Pb3Be3S2Se4 (space group Cm), -1.5% uniaxial strain along [010] by PBEsol -> photon energy at which the absorption coefficient reaches 10 μm⁻¹ 1.738 eV, 589 nm reflectivity 33.50 %, optical constant n at 589 nm 3.629, extinction coefficient k at 589 nm 0.634, optical constant n at 193 nm 1.673, extinction coefficient k at 193 nm 2.076
trigonal barium zirconium vanadium oxide BaZrV2O8 (space group P-3m1, No. 164) by TASK -> photon energy at which the absorption coefficient reaches 10 μm⁻¹ 4.302 eV, 589 nm reflectivity 10.91 %, optical constant n at 589 nm 1.987, extinction coefficient k at 589 nm 0.000, optical constant n at 193 nm 1.765, extinction coefficient k at 193 nm 1.140
tetragonal Ca2SnGeO6 (space group I4/m, No. 87) by GW (G0W0@PBEsol) -> photon energy at which the absorption coefficient reaches 10 μm⁻¹ 5.132 eV, 589 nm reflectivity 9.805 %, optical constant n at 589 nm 1.912, extinction coefficient k at 589 nm 0.000, optical constant n at 193 nm 2.136, extinction coefficient k at 193 nm 0.282
Sb4S2Se3Te (space group Pm) by Hartree-Fock -> photon energy at which the absorption coefficient reaches 10 μm⁻¹ 4.739 eV, 589 nm reflectivity 28.76 %, optical constant n at 589 nm 3.313, extinction coefficient k at 589 nm 0.000, extinction coefficient k at 193 nm 3.957
orthorhombic lutetium indium sulfide LuInS3 (space group Cmc21, No. 36), at the lattice parameters of ScInS3 by r2SCAN+D3(BJ) -> photon energy at which the absorption coefficient reaches 10 μm⁻¹ 3.463 eV, 589 nm reflectivity 20.92 %, optical constant n at 589 nm 2.686, extinction coefficient k at 589 nm 0.000, optical constant n at 193 nm 2.322, extinction coefficient k at 193 nm 1.443
beta-GaSe (space group P63/mmc, No. 194), +1% uniaxial deformation along [0001] by r2SCAN+D3(BJ) -> photon energy at which the absorption coefficient reaches 10 μm⁻¹ 3.164 eV, 589 nm reflectivity 24.46 %, optical constant n at 589 nm 2.956, extinction coefficient k at 589 nm 0.048, optical constant n at 193 nm 1.859, extinction coefficient k at 193 nm 2.015 [observed: unstrained GaSe (phase not stated): refractive index = 2.75 (single crystal, at 1547 nm)]
tetragonal zinc tin oxide ZnSnO3 (space group P4/mbm, No. 127) by r2SCANh -> photon energy at which the absorption coefficient reaches 10 μm⁻¹ 3.871 eV, 589 nm reflectivity 13.87 %, optical constant n at 589 nm 2.187, extinction coefficient k at 589 nm 0.009, optical constant n at 193 nm 2.136, extinction coefficient k at 193 nm 0.633
trigonal RbAgSiCl6 (space group P312, No. 149) by HSE06 -> photon energy at which the absorption coefficient reaches 10 μm⁻¹ 6.335 eV, 589 nm reflectivity 6.269 %, optical constant n at 589 nm 1.668, extinction coefficient k at 589 nm 0.000, optical constant n at 193 nm 1.991, extinction coefficient k at 193 nm 0.173